TiO<sub>2</sub> in the rutile structure with Ti partially replaced by Al and Ta (1 and 1, respectively, in 16 formula units), lowest arrangement found, stress-free, space group Fmmm, the ideal rutile cell's axes a ≤ b, single domain at 0 K and fixed strain by DFT (PBEsol) (remark: the same calculation in r2SCAN+rVV10 missed its lab check; functionals disagree over twofold along one direction; undoped rutile TiO2 comes out much too soft) -> lowest principal static dielectric constant 297, intermediate principal static dielectric constant 399, maximum principal static relative permittivity 570
non-crystalline In–Ga–Zn oxide with [In]:[Ga]:[Zn] = 5:1:6, Zn atom (bonded to 3 O and 2 H; to 4 O without the defect; 1.83 Å from the defect) at an O vacancy holding two H (charge 0; as two H on metals; the missing O was bonded to 1 In and 3 Zn; nearest metals Zn at 1.9 Å, Zn at 1.9 Å, In at 2.1 Å, Zn at 2.2 Å and In at 3.6 Å) by LAK on r²SCAN geometries (remark: such values missed their lab check; a learned potential made the glass) -> ⁶⁷Zn NMR quadrupolar coupling parameter C_Q 25.8 MHz
Si(100)-(2×1):H,OH in which every dimer carries one OH and one H and every OH sits on the same side of the row, etch step (*Si)2(*SiH)Si(OH) + HF(g) + HF(g) → (*Si)2(*SiH)SiF + HF(g) + H2O(g) (HF replacing OH, with a second HF as the proton's relay), surface area of 1.18 nm² per cell by ωB97M-V//r²SCAN+rVV10 with a CCSD(T) cluster correction (remark: not checked against measurements) -> co-adsorption energy of both molecules before reaction (negative if bound) -0.98 eV, E<sub>rxn</sub>, isolated reactants to isolated products -0.31 eV, ΔE from separated reactants to adsorbed products, prior to desorption -1.13 eV, E<sub>des</sub> of both gaseous products 0.82 eV
H-terminated 4H-SiC(000-1) with bilayer steps, reaction H* + H* → H2(g) (recombinative desorption) at an atom of a step's edge and a top atom bonded to it (Si-H and C-H), A = 2.62 nm² per surface cell by r²SCAN+rVV10 -> ΔE<sub>ZPE</sub> of activation -0.15 eV, zero-point vibrational energy (ZPVE) correction to the reaction energy for forming the separated products -0.26 eV
H-terminated Si(001)-(2×1) with one subsurface Ge atom directly below the reaction site, reaction Si3H8(g) + H* → SiH3* + Si2H6(g) (exchange with a surface group; the molecule's Si atom gives one of its own H atoms to the leaving group, and takes the surface's) at a surface Si atom, A = 2.36 nm² per surface cell by transition-state theory on rev-vdW-DF2//r²SCAN+rVV10 (remark: not checked against measurements; a higher saddle may lie on the way; a lower path may exist) -> decadic logarithm of the rate per available site in 1/s, from the gas phase over the barrier, at 1 Torr and 400 °C -9.0, decadic logarithm of the rate per available site in 1/s, from the gas phase over the barrier, at 1 Torr and 600 °C -6.6, decadic logarithm of the rate per available site in 1/s, from the gas phase over the barrier, at 1 Torr and 800 °C -5.1, decadic logarithm of the rate per available site in 1/s, from the gas phase over the barrier, at 1 Torr and 1000 °C -4.0, log₁₀ of the first-order rate constant for reaction from the adsorbed state, in s⁻¹, at 400 °C -0.1, log₁₀ of the first-order rate constant for reaction from the adsorbed state, in s⁻¹, at 600 °C 2.8
polar orthorhombic (Pca21) HfO<sub>2</sub> with Al on 6.25% of the cation sites and Ta on 6.25% of the cation sites, single-domain (001) epitaxial film at 0% in-plane biaxial strain, single Hf<sub>28</sub>Al<sub>2</sub>Ta<sub>2</sub>O<sub>64</sub> SQS, 1 ∥ long axis, 3 ∥ polarization defined relative to the fluorite phase by DFT (PBEsol) (remark: not checked against measurements) -> e<sub>33</sub> -1.46 C/m2, e<sub>31</sub> -2.21 C/m2, e<sub>32</sub> -1.59 C/m2, e<sub>15</sub> -0.39 C/m2, e<sub>24</sub> 0.70 C/m2
gas-phase fragmentation of C<sub>2</sub>H<sub>4</sub> into two identical CH<sub>2</sub> units, parent molecule: ethylene by r²SCAN-D4//ωB97X-D3(BJ) (remark: not checked against measurements) -> D_0 6.89 eV
single gas-phase pair of neutral H and Co atoms, zero of energy at infinitely separated atoms, lowest electronic state obtained by scalar-relativistic MP2 (remark: not checked against measurements) -> interaction energy at a separation of 0.05 Å 5398.0 eV, interaction energy at a separation of 0.07 Å 3411.9 eV, interaction energy at a separation of 0.1 Å 2017.3 eV, interaction energy at a separation of 0.125 Å 1422.1 eV, interaction energy at a separation of 0.15 Å 1053.3 eV, interaction energy at a separation of 0.2 Å 627.5 eV
NH<sub>2</sub>/NH-terminated amorphous Si<sub>3</sub>N<sub>4</sub> (4.3 NH<sub>2</sub>/nm², 4.3 NH/nm²), reaction [C2H3O2]* + Hf(OiPr)4 → OiPr* + [C2H3O2]Hf(OiPr)3 (Hf(OiPr)4 = tetraisopropoxohafnium) at a full inhibitor layer of acetic acid (bound by AcOH + NH2* → C2H3O2* + NH3; 4.3 per nm²), A = 1.16 nm² per cell by optB88-vdW//r²SCAN+rVV10 (remark: not checked against measurements; its edge-sharing tetrahedra may be unusually reactive; one patch of a glass that a learned potential made; the slab has a lower form) -> transition-state level, with the zero of energy at the separated reactants 1.15 eV, E(adsorbed products) − E(separated reactants) -0.43 eV, ΔE, separated reactants → separated products -0.41 eV
gas-phase ion-pair formation e⁻ + tBu-amd → CH3C(N)NC(CH3)3⁻ + tBu⁺ + e⁻, parent molecule: the neutral radical of the N,N'-di-tert-butylacetamidinato ligand by r²SCAN-D4//ωB97X-D3(BJ) (remark: not checked against measurements) -> thermochemical threshold at 0 K 7.39 eV
Ru2Al3 (I4/mmm), Mg on Ru's site by RPBE (remark: not checked against measurements) -> formation energy above that of the most favorable Mg site, at the Ru-rich extreme where the formation energy of a native defect falls to zero 2.60 eV, formation energy above that of the most favorable Mg site, at the Al-rich extreme where the formation energy of a native defect falls to zero 0.00 eV, E<sub>f</sub> − E<sub>f</sub>,min for Mg sites at mid-range chemical potentials 0.87 eV
amorphous HfO2 with 6.7 OH per nm², surface Hf atom (bonded to 6 O, and to O of the adsorbate; 3.2 Å below the adsorbate-free surface's top heavy atom) beside intact adsorbed EtCOOH, coverage 0.84 per nm² by r²SCAN ΔSCF on r²SCAN+rVV10 geometries (remark: its lab check passed, but had no case like this; one small patch, and a learned potential made the glass; less sure for a transition metal in a compound) -> Hf 4f7/2 relative binding energy (substrate line set to zero) 0.39 eV, Hf 4f7/2 BE shift from the substrate line (initial-state part only) 0.29 eV, final-state component of the Hf 4f7/2 CLS (referenced to the substrate line) 0.10 eV
atomic Br adsorbed on bare NiSi(010), in the setting Pnma, whose b is the shortest axis, coverage 0.89 per nm² by RPBE (remark: not checked against measurements; the thin slab distorts; the surface is metastable, as it has a lower form) -> E<sub>ad</sub> (negative values indicate attraction to the surface) -2.87 eV, adsorption energy E<sub>ads</sub>, with ½ E(Br<sub>2</sub>) as the adsorbate reference -1.75 eV
reaction Al(CH3CH(CH2)CH3)* + H* → Al* + CH3CH(CH3)CH3* on Al-terminated γ-TiAl(110) by rev-vdW-DF2 -> Al-C bond length in the transition state (breaking bond) 2.23 Å, transition-state C–H distance for the bond being formed 1.52 Å, imaginary frequency of the transition state (magnitude, rigid slab) 1376 cm⁻¹, ZPE difference between transition state and initial state -0.04 eV
a free-standing (101) film of 8 cation layers cut from polar orthorhombic (Pca21) ZrO2, polar axis c, 1×2 cell, with 1 × (O²⁻ added on the positive face and O²⁻ taken off on the negative face) per 74 Å² cell by one-shot HSE06 on r²SCAN+rVV10 orbitals and geometries (remark: not checked against measurements) -> surface energy (mean of both faces) 1.6 J m-2, energy with respect to the bulk monoclinic (P21/c) phase 530.3 meV per cation, polymorph energy of the bulk from which the slab was cut, measured from the monoclinic (P21/c) bulk 62.4 meV per cation, per-pair energy of adding charges to the surfaces of the bare film (negative means energetically favourable) -1.507 eV, IE shift vs. bare film (from bulk E<sub>v</sub>, avg. of both faces) -0.15 eV
a single Mo adatom on W(110), with half a layer of O in threefold hollows (2×1) by r²SCAN+rVV10 -> adatom–O bond length (shortest) at the lowest-barrier diffusion transition state 2.05 Å, transition-state height above the clean surface's topmost atom, for the lowest-barrier hop 0.85 Å, q<sub>Bader</sub> at the saddle point of the easiest hop 0.75 e, absolute value of the Hirshfeld-projected spin moment on the adatom, easiest-hop TS 1.75 μB
the gas-phase dissociation Hf(NH2)2(NMe2)2⁺ → Hf(NH2)2(NMe2)⁺ + NMe2 by ωB97M-V//ωB97X-D3(BJ) (remark: not checked against measurements) -> dissociation energy (T = 0 K) 2.56 eV
non-crystalline In–Ga–Zn oxide with [In]:[Ga]:[Zn] = 2:2:1, Zn atom (neighbours O at 1.89, 1.93, 1.95 and 2.08 Å; nearest metal Zn at 3.10 Å; 2.47 Å from the defect) at interstitial H (charge +1; as a hydroxyl; nearest metals Zn at 2.5 Å, Zn at 2.6 Å, Ga at 2.7 Å, In at 2.7 Å and In at 2.9 Å) by HSE06 on r²SCAN geometries (remark: such values missed their lab check; a learned potential made the glass) -> ⁶⁷Zn NMR quadrupolar coupling parameter C_Q -23.1 MHz, quadrupolar asymmetry parameter η<sub>Q</sub> 0.81
H* on Rh(111), least strongly bound atom of the H adlayer (10.6 nm⁻², 6 per cell), lowest-energy site, other adatoms remaining on the surface by rev-vdW-DF2 -> H height above the topmost atoms of the clean surface 1.01 Å, H–Rh NN distance 1.85 Å, distance from H to its nearest H neighbor in the adlayer 2.69 Å, Bader charge on H -0.13 e
cleavage of iodine from surface-bound SiI<sub>3</sub>N(CH<sub>3</sub>)<sub>2</sub>, with SiI<sub>2</sub>N(CH<sub>3</sub>)<sub>2</sub> and I both staying adsorbed, on NbSi<sub>2</sub>(10-12) terminated by silicon by harmonic transition-state theory on r²SCAN+rVV10//rev-vdW-DF2 (remark: the same calculation in rev-vdW-DF2 missed its lab check on barriers; further bonds break past the saddle) -> decadic logarithm of the forward rate coefficient in s⁻¹ at 200 °C 10.5, decadic logarithm of the forward rate coefficient in s⁻¹ at 300 °C 10.8, decadic logarithm of the forward rate coefficient in s⁻¹ at 400 °C 11.0, log10(k<sub>rev</sub>/s⁻¹) at 300 °C, per site at unit coverages -5.0, log10 of the reaction probability per gas-surface collision at 300 °C -0.2
an O vacancy with added F near the interface of amorphous HfO2 on amorphous In3GaZn2O8, 0.8 Å into the amorphous HfO2 from interface 1 by HISS (remark: one site in one model; the defect moves or rebonds away from this site; a lower structure may be missing; not checked against measurements) -> binding energy of F relative to a free F atom (positive if bound), Fermi level at the VBM of amorphous In<sub>3</sub>GaZn<sub>2</sub>O<sub>8</sub> 1.93 eV, binding energy E<sub>b</sub> referenced to an isolated F atom, positive for a bound state, for the Fermi level at the middle of the amorphous In<sub>3</sub>GaZn<sub>2</sub>O<sub>8</sub> band gap 3.53 eV, energy released on binding a free F atom, with the Fermi level at the conduction-band minimum of amorphous In<sub>3</sub>GaZn<sub>2</sub>O<sub>8</sub> 5.12 eV
Al-O cleavage reaction in the wet etch of Al silicate by aqueous HF<sub>2</sub>⁻ (model cluster Al(OH)<sub>2</sub>(H<sub>2</sub>O)-OSi(OH)<sub>3</sub>), 3 additional explicit H₂O, etchant at 1 mol L⁻¹, path starting with binding of the new group at the metal center by ωB97M-V/SMD//B3LYP-D4 (remark: this method missed its lab check; includes the metal's uptake of water; the metal may hold too few waters; forms with a further bridge, which can be much lower, were left out) -> reactant-complex free energy at 25 °C, referenced to the free reactants -10.3 kJ mol⁻¹, relative Gibbs energy of TS1 (Al-F bond forming and H transfer, 25 °C, separated reactants taken as zero) 2.8 kJ mol⁻¹, free-energy difference at 25 °C (first intermediate, with the bond intact and a non-water entering group attached to the metal, minus separated reactants) -48.3 kJ mol⁻¹, G(TS2) − ΣG(isolated reactants) for the Al–F bond-forming step at 25 °C -25.4 kJ mol⁻¹, G<sub>rel</sub> of intermediate 2 after coordination of a new non-water ligand to the metal and before bond cleavage (25 °C, reference: separated reactants) -85.0 kJ mol⁻¹, relative free energy of TS3 (3 H transfers, 25 °C, isolated reactants = 0) -25.4 kJ mol⁻¹
hexagonal GaN, Fe interstitial (Fe<sub>i</sub>), charge +1, spin 3/2, about C3v symmetry, nucleus: Ga with 4 N at 1.94 to 1.97 Å, 4.06 Å from the atom with the most spin, mean of 3 alike by hybrid DFT (HSE06) -> ⁶⁹Ga quadrupole coupling constant 7.66 MHz, electric field gradient asymmetry parameter 0.26, N↑ − N↓ in the atom's Voronoi cell 0.005 electrons, local s-channel spin population (PAW-sphere projection) 0.002 electrons, l = 1 component of the spin population in the atom's PAW sphere 0.003 electrons
α-cristobalite SiO2(101) with 4.9 single silanols per nm², etch step (*O)3Si(CH3) + HF(g) + H2O(g) → (*O)2SiF(CH3) + *OH + H2O(g) (HF breaking the Si-O back bond, with H2O as the proton's relay), 1.63 nm² cell by HSE06-D3(BJ)//r²SCAN+rVV10 with a CCSD(T) cluster correction (remark: not checked against measurements; a better way to the gas may need less) -> E<sub>des</sub> of the gaseous product 0.37 eV
single Ru adatom on Ru(0001) under 3% biaxial compressive strain by transition-state theory on RPBE with r²SCAN+rVV10's prefactor (remark: not checked against measurements; functionals disagree on its spin) -> Γ<sub>hop</sub> per path in the easiest direction at 25 °C 620000 s⁻¹, Γ<sub>hop</sub> per path in the easiest direction at 100 °C 1.3e+07 s⁻¹, Γ<sub>hop</sub> per path in the easiest direction at 250 °C 4.2e+08 s⁻¹, Γ<sub>hop</sub> per path in the easiest direction at 400 °C 2.9e+09 s⁻¹
Mo((CH3)3CN)2(N(CH3)2)2 adsorbed on Mo(110) by detailed balance with unit sticking on rev-vdW-DF2 (remark: this method missed its lab check on binding energies) -> desorption rate constant at 200 °C, log10(k/s⁻¹) -26.5, desorption rate constant at 300 °C, log10(k/s⁻¹) -17.8, desorption rate constant at 400 °C, log10(k/s⁻¹) -11.6
(1,3-cyclohexadiene)(methylcyclopentadienyl)iridium adsorbed on bare Ir(111), molecular adsorbate, areal density 0.98 nm⁻² by rev-vdW-DF2 (remark: partly dissociated, with a bond stretched by over 18%) -> shortest adsorbate Ir–surface Ir bond length 2.65 Å
wurtzite AlN, Hg-for-Al substitution (HgAl), overall spin moment 2 μB when the defect charge is +1, 1 μB when it is 0 by DD-r²SCAN (remark: such values missed their lab check) -> ΔE<sub>rel</sub> at q = +1, initial geometry q = 0 0.56 eV, S<sub>HR</sub> in charge state +1, from the geometry of charge state 0 18, 1D effective phonon energy ħΩ, charge +1, +1/0 CCD 22 meV, ΔE<sub>rel</sub> at q = 0, initial geometry q = +1 0.65 eV, S<sub>HR</sub> in charge state 0, from the geometry of charge state +1 19, 1D effective phonon energy ħΩ, charge 0, +1/0 CCD 26 meV
amorphous Ga-Zn mixed oxide with a molar Ga-to-Zn ratio of 2:1, Ga atom (with a share of the trapped electrons; neighbours O at 1.88, 1.89 and 1.92 Å; nearest metal Ga at 2.59 Å; 1.58 Å from the defect) at an O vacancy (charge 0; the missing O was bonded to 2 Ga and 2 Zn; nearest metals Ga at 1.4 Å, Ga at 1.6 Å, Zn at 2.1 Å, Zn at 2.6 Å and Ga at 3.4 Å) by DFT (r2SCAN) (remark: such values missed their lab check; a learned potential made the glass) -> ⁷¹Ga NMR quadrupolar coupling parameter C_Q -19.8 MHz, quadrupolar asymmetry parameter η<sub>Q</sub> 0.70
low-density amorphous InGaZnO<sub>4</sub> (4.75 g/cm³), O atom (bonded to 4 In at 2.12 to 2.38 Å), defect-free quenched configuration #2 by r²SCAN with semicore states (remark: such values missed their lab check; a learned potential made the glass) -> C_Q(¹⁷O) 2.48 MHz
atomic B adlayer on Co(0001), in-plane cell area 0.85 nm² by optB88-vdW//rev-vdW-DF2 (remark: not checked against measurements; may be far too high, as forms that rebuild the surface were set aside) -> average formation energy per adsorbate at a coverage of 9.4 nm⁻², relative to gas-phase BH<sub>3</sub> and H<sub>2</sub> -0.96 eV
non-crystalline In–Ga–Zn oxide with [In]:[Ga]:[Zn] = 3:1:1, metal atom (of those within 4 Å) whose 1s level changes most at interstitial H (charge +1) by HSE06 on r²SCAN geometries (remark: such values missed their lab check, which had only other elements; a learned potential made the glass; some sites include a lasting rearrangement of the glass) -> mean absolute nuclear quadrupole coupling constant C_Q of indium-115 across 11 sites where that atom is indium 250 MHz, minimum magnitude of the ¹¹⁵In quadrupolar coupling constant C_Q over 11 In sites 161 MHz, upper end of the range of ¹¹⁵In C_Q magnitudes at 11 indium sites 330 MHz, site-to-site variation in the absolute ¹¹⁵In quadrupole coupling constant C_Q (1σ, 11 indium sites) 68 MHz, absolute value of C_Q(¹¹⁵In), averaged over the 4 sites with 5-fold oxygen coordination 254 MHz, absolute value of C_Q(¹¹⁵In), averaged over the 6 sites with 6-fold oxygen coordination 235 MHz